We ran PBEsol on Fe2Ni3Pd (space group P4/mmm) and found that its bulk elastic modulus is 213 GPa.
We ran rVV10 on rhombohedral CdSnGe$_{2}$O$_{6}$ (space group R3) (remark: doubtful: it relaxed to a cell whose proportions differ from the given one's by over 8%) and found that its bulk elastic modulus is 61 GPa.
We ran PBEsol on monoclinic Mg$_{2}$Nb$_{2}$O$_{7}$ (space group C2/m) and found that its shear sound speed (polycrystalline) is 2.923 km s⁻¹ and its θ$_{D}$ from elastic constants is 411.7 K.
When tetragonal La$_{2}$MgZnN (space group P4/mmm) (under 4.5 GPa) is calculated with r2SCAN (remark: without LO-TO splitting), the ω$_{max}$(Γ) is 585 cm-1.
We ran PBEsol on monoclinic In$_{2}$GaAlAs$_{3}$P (space group Cm) ((001) biaxial strain, ε$_{∥}$ = +2%, ε$_{⊥}$ = 0) and found that its lowest zone-center optical phonon frequency (negative if imaginary) is 52.22 cm-1.
We ran PBEsol+DMFT on tetragonal LaRh$_{2}$B$_{2}$C (space group I4/mmm) and found that its largest lasting magnetic moment of any d shell in the paramagnetic regime is 0.055 μB, its maximum short-time (τ = 0) d-shell moment is 1.233 μB and its quasiparticle mass renormalisation is 1.060.
We ran PET-MAD-S 1.6 (machine-learned potential) on monoclinic CGe$_{2}$Pb$_{3}$Si$_{2}$ (space group Cm) and found that its volume is 24.8 Å³/atom.
We ran PET-OMat-S (machine-learned potential) on rhombohedral AuAg (space group R$\bar{3}$m) and found that its formation energy is -0.05 eV/atom. Measurements on Ag0.5Au0.5 (alloy, Fm-3m) find a formation enthalpy of -0.95 kcal/mol (solid solution).
When triclinic AgAuBr$_{2}$Cl$_{2}$ (space group P$\bar{1}$) ((001) plane strained biaxially by -3%) is calculated with r2SCAN+D3(BJ), the distance from Au to its farthest first-shell neighbor is 2.458 Å and the out-of-plane strain normal to (001) is 3.380 %.
When cubic NaLi$_{3}$TiS$_{4}$ (space group P$\bar{4}$3m) is calculated with r2SCAN (remark: doubtful), the conduction-band effective mass is 2.33 mₑ.
We ran PET-OMat-S (machine-learned potential) on Ca4Cu4SbAs3 (space group I4mm) and found that its lowest zone-center optical phonon frequency (negative if imaginary) is 60.85 cm-1.
We ran PBEsol on rhombohedral InGa$_{3}$P$_{3}$As (space group R3m) ((0001) plane strained biaxially by -0.5%) and found that its lowest zone-center optical phonon frequency (negative if imaginary) is 41.48 cm-1.
We ran PBEsol on monoclinic Ag$_{4}$TeSe (space group P2$_{1}$) and found that its shear sound speed (polycrystalline) is 1.332 km s⁻¹ and its θ$_{D}$ from elastic constants is 163.7 K.
We ran PBEsol on tetragonal MgAg$_{2}$SnSe$_{4}$ (space group P$\bar{4}$2m) (remark: without LO-TO splitting) and found that its ω$_{max}$(Γ) is 281 cm-1.
When rhombohedral MgZnS$_{2}$ (space group R3m) is calculated with PBEsol, the lowest zone-center optical phonon frequency (negative if imaginary) is 72.21 cm-1.
When trigonal Ba$_{3}$SrTaNbSe$_{9}$ (space group P3m1) is calculated with MACE-MPA-0 (machine-learned potential), the formation energy is -1.32 eV/atom.